Simulation summary

According to rev-vdW-DF2 on r2SCAN+rVV10 geometries, single Zr atom on freestanding 1T-SnS$_2$ monolayer with two S vacancies at nearest sites on opposite faces (remark: not checked against measurements; a trap on the path costs more to leave) has a cross-layer diffusion barrier starting at the landing site of 1.43 eV.

At the optB88-vdW on rev-vdW-DF2 geometries level, an ordered monolayer of the sulfonic acid C6H6O3S (R-SO3H → RSO3* + H*, R = phenyl, H* on a surface anion) on bare MgO(100) surface (3.79 molecules per square nanometre, with 2 in the computational cell) (remark: this kind of calculation missed its lab check; such changes were mostly too negative) shows a work function shift relative to the uncoated surface, from the vacuum potential step in the absence of band bending of -0.28 eV.